Simulation summary

## ordered Hf0.75Zr0.25O2 (space group #111), V_{O}^{0} (4-fold site), relative to the pure elements, supercell of 24 atoms
SevenNet-0 (machine-learned potential) results
formation energy: 6.71 eV

## MgZr2N (space group #160), (11-20) facet, d_slab = 9.8 Å
r²SCAN results
surface energy: 1.67 J/m²

## Cd2SnGeAs4 (space group #82)
rev-vdW-DF2 results
calculated band gap: 0.00 eV

## LiLaAg2P2, (10-10) film, about 15 Å thick (on the ordered crystal's own axes), with Au for the outermost Ag
GGA-PBEsol results
electron affinity: 3.39 eV

## Hf5Zr2C3N4 (space group Cm), Bi substituting for Zr (next to 3 C and 3 N), 1 in 6
HSE results
remark: doubtful: it includes the strain energy of another functional's geometry
substitution energy: 7.40 eV

## Hf2MoO6 (space group #12), vanadium substitutional on Hf, doped with 25% vanadium
HISS results
remark: doubtful: the cells may differ in a second way, such as a distortion that only some of them made, so their differences needn't come from the stated change
calculated widest gap near the Fermi level: 2.143 eV
calculated gap between filled and empty levels: 2.143 eV

## Pb2CdSnTe4 (space group #99), P_{Te} (next to 1 Cd, 1 Pb and 4 Sn), 1 out of 16
r²SCAN results
substitution energy: 1.33 eV

## WO3 (space group P63/mcm), F substituting for O (next to 1 W), 1 in 18
GGA-PBEsol results
calculated widest gap near the Fermi level: 0.928 eV
calculated gap between filled and empty levels: 0.000 eV
experimental value: undoped WO3 (phase not stated): band gap 2.7 eV (indirect, approximate)